Calculated properties

Compound	Case	Method	Remark	Result
clean Cu(111)	ordered monolayer of the carboxylic acid C7HF5O2 (R-COOH → RCOO* + ½ H2, R = pentafluorophenyl)	rev-vdW-DF2	not checked against measurements; a small difference, which magnifies errors	ΔE_rxn per additional molecule for a coverage change from 2.60 to 3.04 nm⁻² (exothermic if negative) -1.7 eV; ΔE_rxn per additional molecule for a coverage change from 3.04 to 3.64 nm⁻² (exothermic if negative) -1.5 eV
amorphous Al2O3 with 7.2 OH per nm²	inhibitor layer of hexafluoroacetylacetone (enol) (bound by Hhfac + OH* → C5HO2F6* + H2O), 1.11 nm² cell	optB88-vdW//r²SCAN+rVV10	r2SCAN+rVV10 missed its lab check on layers' densities and losses; one patch of a glass that a learned potential made; the slab has a lower form	coverage-dependent reaction energy per added molecule (0 to 0.9 molecules per nm²) -0.99 eV; coverage-dependent reaction energy per added molecule (0.9 to 1.8 molecules per nm²) -1.17 eV; coverage-dependent reaction energy per added molecule (1.8 to 2.7 molecules per nm²) -0.10 eV; coverage-dependent reaction energy per added molecule (2.7 to 3.6 molecules per nm²) 1.39 eV
bare monoclinic HfO2(-111) substrate	ordered monolayer of the thiol C10H5F17S (R-SH → RS* + H*, R = 1H,1H,2H,2H-perfluorodecyl, H* on a surface anion)	optB88-vdW on rev-vdW-DF2 geometries	not checked against measurements; a small difference, which magnifies errors; at one density or more, protons moved, so the layer isn't quite the equation's product	ΔE_rxn per additional molecule for a coverage change from 2.29 to 3.44 nm⁻² (exothermic if negative) -2.1 eV
clean W(110)	inhibitor layer of isopropanol (bound by iPrOH → C3H7O* + ½ H2), 1.48 nm² supercell	RPBE//r²SCAN+rVV10	r2SCAN+rVV10 missed its lab check on layers' densities and losses	coverage-dependent reaction energy per added molecule (0 to 0.7 molecules per nm²) -0.70 eV; coverage-dependent reaction energy per added molecule (0.7 to 1.3 molecules per nm²) -0.69 eV; coverage-dependent reaction energy per added molecule (1.3 to 2 molecules per nm²) -0.63 eV; coverage-dependent reaction energy per added molecule (2 to 2.7 molecules per nm²) -0.47 eV; coverage-dependent reaction energy per added molecule (2.7 to 3.4 molecules per nm²) -0.13 eV; coverage-dependent reaction energy per added molecule (3.4 to 4 molecules per nm²) 0.63 eV
amorphous SiO2 surface with an OH density of 4.1 nm⁻²	inhibitor layer of (dimethylamino)trimethylsilane (bound by SiMe3(NMe2) + H* → SiC3H9* + C2H7N), 1.45 nm² supercell	HSE06-D3(BJ)//r²SCAN+rVV10	r2SCAN+rVV10 missed its lab check on layers' densities and losses; one patch of a glass that a learned potential made; the slab has a lower form	coverage-dependent reaction energy per added molecule (0 to 0.7 molecules per nm²) -1.11 eV; coverage-dependent reaction energy per added molecule (0.7 to 1.4 molecules per nm²) -1.12 eV; coverage-dependent reaction energy per added molecule (1.4 to 2.1 molecules per nm²) -0.90 eV; coverage-dependent reaction energy per added molecule (2.1 to 2.8 molecules per nm²) -0.68 eV; coverage-dependent reaction energy per added molecule (2.8 to 3.4 molecules per nm²) -0.20 eV
clean Mo(110)	ordered monolayer of the amine C12H27N (R-NH2 → RNH2*, R = dodecyl)	r²SCAN+rVV10 on rev-vdW-DF2 geometries	not checked against measurements; a small difference, which magnifies errors	ΔE_rxn per additional molecule for a coverage change from 3.58 to 4.09 nm⁻² (exothermic if negative) -1.5 eV; ΔE_rxn per additional molecule for a coverage change from 4.09 to 4.77 nm⁻² (exothermic if negative) -1.6 eV